At the level of a collision-limit estimate on ωB97M-V//PBE0-D3(BJ), the gas-phase reaction Sc(SiH3)3 → Sc(SiH3)2 + SiH3 (remark: not checked against measurements; unsure, as CCSD(T) disagrees) shows an upper bound on log10(k∞/s⁻¹) at 200 °C of -4.8, an upper bound on log10(k∞/s⁻¹) at 300 °C of -0.8 and an upper bound on log10(k∞/s⁻¹) at 400 °C of 1.9.